F4Ge (space group I4/mmm) by r²SCAN+rVV10 shifted to the HSE06 gap → direct absorption edge (α = 1 μm⁻¹) 6.70 eV, computed absorption onset relative to the band gap 0.26 eV, direct absorption edge (α = 10 μm⁻¹) 7.82 eV, direct absorption coefficient at 589 nm 0.00 per μm, ideal solar cell efficiency for a 0.5 μm thick absorber with direct absorption only 0.0 %
Br2Cl4K2Tc (space group C2/m) by r²SCAN+rVV10 shifted to the HSE06 gap → direct absorption edge (α = 1 μm⁻¹) 3.28 eV, computed absorption onset relative to the band gap 0.15 eV, direct absorption edge (α = 10 μm⁻¹) 3.32 eV, direct absorption coefficient at 589 nm 0.00 per μm, ideal solar cell efficiency for a 0.5 μm thick absorber with direct absorption only 2.2 %
GeO6Te2 (space group C2/c) by r²SCAN shifted to the HSE06 gap → direct absorption edge (α = 1 μm⁻¹) 4.89 eV, computed absorption onset relative to the band gap 0.14 eV, direct absorption edge (α = 10 μm⁻¹) 5.11 eV, direct absorption coefficient at 589 nm 0.00 per μm, ideal solar cell efficiency for a 0.5 μm thick absorber with direct absorption only 0.0 %
C12H14N4O5 (space group P-1) by r²SCAN+rVV10 shifted to the HSE06 gap → direct absorption edge (α = 1 μm⁻¹) 2.87 eV, computed absorption onset relative to the band gap 0.05 eV, direct absorption edge (α = 10 μm⁻¹) 4.19 eV, direct absorption coefficient at 589 nm 0.00 per μm, ideal solar cell efficiency for a 0.5 μm thick absorber with direct absorption only 3.2 %